DFT results

Calculations on rhombohedral Ba4ZrTi3O12 (R-3m) with r²SCAN + spin-orbit coupling yield a valence-band spin splitting of 0.00 meV, a spin-splitting coefficient α_VB of 0.00 eV Å, a spin splitting of the conduction band of 0.00 meV and a linear spin-splitting coefficient of the conduction band of 0.00 eV Å.

With r2SCAN, we obtain for monoclinic Ca2Au2Al3 (C2/m) a modulus of rigidity (G) of 36.7 GPa, a modulus of elasticity in tension of 93.2 GPa, a Poisson's ratio ν of 0.27, a density of 6.29 g/cm³, a bulk modulus −V(∂P/∂V) of 61.6 GPa and a universal elastic anisotropy index of 1.0.

Calculations on monoclinic CdAsCl (P21/m) with r²SCAN+rVV10 yield an average QTAIM atomic volume of Cd of 20.9 Å^3, an average QTAIM atomic volume of As of 26.5 Å^3 and an average QTAIM atomic volume of Cl of 26.3 Å^3.

With r2SCAN, we obtain for tetragonal NaAg2PO4 (I-42m) a calculated bandgap energy of 0.76 eV.

Calculations on triclinic C12H10N6 (P-1) with r²SCAN+rVV10 shifted to the HSE06 gap yield a long-wavelength index of refraction of 1.88, an optical dielectric constant of 3.55, a RI at 589 nm of 1.97, a Δn(λ → ∞) of 0.579, a birefringence at a wavelength of 589 nm of 0.705 and an Abbe coefficient of 11.

With r2SCAN, we obtain for trigonal AgIn2Sn (P-3m1) an ε″ (interband, 3 eV) of 5.8 and an ε″ (interband, 5 eV) of 2.8.

Calculations on hexagonal BaCu4Ga6 (P-6m2) with r2SCAN yield a modulus of rigidity (G) of 40.8 GPa, a modulus of elasticity in tension of 105 GPa, a Poisson's ratio ν of 0.28, a density of 7.29 g/cm³, a bulk modulus −V(∂P/∂V) of 81.1 GPa and a universal elastic anisotropy index of 0.06.

Calculations on tetragonal NdB2C2 (P4/mbm) with r2SCAN yield an EFG V_zz (B) of 1.62 ×10²¹ V/m², an EFG asymmetry parameter η at the B site of 0.24, a magnitude of C_Q(B) of 1.59 MHz, a highest zero-field quadrupole resonance frequency of the B nuclei of 0.803 MHz, an EFG V_zz (C) of 2.11 ×10²¹ V/m² and an EFG asymmetry parameter η at the C site of 0.16.

Calculations on SrUTaO6 (P-31c) with r²SCAN+U yield a m_e* of 11.00 m₀.

With r2SCAN, we obtain for tetragonal VNiZn (I4mm) an EFG V_zz (V) of 2.51 ×10²¹ V/m², an EFG asymmetry parameter η at the V site of 0.15, a magnitude of C_Q(V) of 3.16 MHz, a highest zero-field quadrupole resonance frequency of the V nuclei of 0.675 MHz, an EFG V_zz (Ni) of 0.28 ×10²¹ V/m² and an EFG asymmetry parameter η at the Ni site of 0.52.

Calculations on SrMgGe (Pnma) with GW (G0W0@r²SCAN) yield a calculated bandgap energy of 0.55 eV.

With r²SCAN+rVV10, we obtain for Y4GeSb2Se (P2/m) an unscreened plasma frequency of 2.01 eV, an RMS Fermi velocity of 5.67 ×10⁵ m/s, an electrical resistivity times electron MFP of 72.1 ×10⁻¹⁶ Ω m², a minimum unscreened plasma frequency of 1.86 eV, an ω_p,max of 2.27 eV and a figure of merit ρλ along the optimal transport axis of 63.1 ×10⁻¹⁶ Ω m².

Calculations on tetragonal La2Ni3PdSb4 (P-4m2) with r2SCAN yield an EFG V_zz (La) of -0.43 ×10²¹ V/m², an EFG asymmetry parameter η at the La site of 0.19, a magnitude of C_Q(La) of 2.13 MHz, a highest zero-field quadrupole resonance frequency of the La nuclei of 0.456 MHz, an EFG V_zz (Pd) of -0.62 ×10²¹ V/m² and an EFG asymmetry parameter η at the Pd site of 0.00.

With r²SCAN+rVV10, we obtain for triclinic C21H13ClO (P-1) an EFG V_zz (O) of -17.2 ×10²¹ V/m², an EFG asymmetry parameter η at the O site of 0.14, a magnitude of C_Q(O) of 10.6 MHz, a highest zero-field quadrupole resonance frequency of the O nuclei of 3.18 MHz, an EFG V_zz (Cl) of 34.1 ×10²¹ V/m² and an EFG asymmetry parameter η at the Cl site of 0.12.

Calculations on PbHgMnO4 (Imma) with r²SCAN+U yield a closest Mn–O contact distance of 2.12 angstrom, a closest Pb–O contact distance of 2.21 angstrom and a closest Hg–O contact distance of 2.25 angstrom.

Calculations on BaScO3 (Pm-3m) with r2SCAN yield a Curie temperature of 323 K, a T_MFA of 437 K, a paramagnetic Curie temperature θ_p of 437 K and a bandwidth of spin-wave excitations of 1140 meV.

With r2SCAN, we obtain for hexagonal SrAl3 (P63/mmc) a n(Al 3p) per atom summed over filled states of 2.3 and a DOS-weighted average of E − E_F over occupied Al 3p states of -2.59 eV.

With r2SCAN, we obtain for tetragonal La2MnCdAs2O2 (P-4m2) a m_h (∥ ab) of 0.77 m₀ and a c-axis hole effective mass of 4.5 m₀.

With r²SCAN + spin-orbit coupling, we obtain for monoclinic LiNpTi2O8 (C2/m) a r²SCAN energy gap with spin-orbit interaction of 0.73 eV.

With r²SCAN+rVV10, we obtain for monoclinic NaAg2I3 (Cc) a volume per atom of 37.2 A^3/atom.

Calculations on monoclinic Ta2RuPd6 (C2/m) with r2SCAN yield a magnitude of C_Q(Ru) of 87.9 MHz and a highest zero-field quadrupole resonance frequency of the Ru nuclei of 26.2 MHz.

With r²SCAN+U+rVV10 shifted to the HSE06 gap, we obtain for ZnFeI4 (I-4) a n(E ⊥ c) at 589 nm of 2.15 and a refractive index n in the crystallographic c direction at λ = 589 nm of 2.14.

With r²SCAN+rVV10, we obtain for monoclinic Cs4Re6S13 (C2/c) a n(Cs 5p) per atom summed over filled states of 6.0, a normalized first moment of the occupied Cs 5p projected density of states about the VBM of -8.63 eV, a n(Re 5d) per atom summed over filled states of 5.5, a normalized first moment of the occupied Re 5d projected density of states about the VBM of -3.52 eV, a n(S 3p) per atom summed over filled states of 4.6 and a normalized first moment of the occupied S 3p projected density of states about the VBM of -3.38 eV.

With r²SCAN+rVV10, we obtain for trigonal SnAs4Te7 (P-3m1) an electron effective mass for density of states calculations of 0.82 m₀, an effective conduction band density of states (300 K) of 1.9e+19 cm⁻³, a gap to the next-higher conduction band of 0.01 eV, a hole mass of 0.21 m₀, a density of states effective mass of holes of 0.82 m₀ and an effective density of states at the valence band edge at 300 K of 1.9e+19 cm⁻³.

With r2SCAN, we obtain for MnAl2O4 spinel a mean combined spin moment of each Mn atom and the polarization it induces of 4.97 Bohr magnetons.

Calculations on orthorhombic AuSH (Aem2) with r²SCAN+rVV10 yield an E_above_hull of 0.0 meV atom⁻¹, an E_coh of 3.20 eV/atom, a density of 7.14 g/cm³ and a formation energy per atom including spin-orbit coupling of -0.112 eV/atom.

Calculations on monoclinic Sc2NiPdSb2 (Pm) with r2SCAN yield a closest Ni–Sb contact distance of 2.63 angstrom, a closest Sc–Ni contact distance of 2.63 angstrom, a closest Sc–Pd contact distance of 2.69 angstrom and a closest Pd–Sb contact distance of 2.71 angstrom.

Calculations on triclinic YPtAg (P-1) with r2SCAN yield a spectral width of the hyperbolic regime of 0.00 eV and a mean ε2 over 800–2500 nm (interband only, no Drude term) of 30.

Calculations on Ni2MnGe (Cmcm) with r2SCAN yield an unscreened free-carrier plasma energy ħω_p of 4.35 eV, a lowest unscreened intraband plasma energy over electric-field directions of 3.66 eV, a first (lowest) plasmon energy of 17.35 eV, a solar absorptance α_s (opaque) of 44 %, a visible transmittance T_vis at a film thickness of 10 nm of 26 % and a spectral width of the hyperbolic regime of 0.00 eV.

Calculations on tetragonal Ta4Ni4Ir5 (I4/m) with r2SCAN yield a calculated fundamental gap including spin–orbit effects of 0.00 eV.

With r2SCAN, we obtain for rhombohedral Y2Zn16Al (R3m) an ε″ (interband, 0.5 eV) of 60, an ε″ (interband, 0.75 eV) of 56, an ε″ (interband, 1 eV) of 47, an ε″ (interband, 1.25 eV) of 33, an ε″ (interband, 1.5 eV) of 34 and an ε″ (interband, 2 eV) of 34.

Calculations on monoclinic C18H18O4S2 (C2) with r²SCAN+rVV10 yield an EFG V_zz (S) of -21.7 ×10²¹ V/m², an EFG asymmetry parameter η at the S site of 0.84, a magnitude of C_Q(S) of 36.5 MHz and a highest zero-field quadrupole resonance frequency of the S nuclei of 20.3 MHz.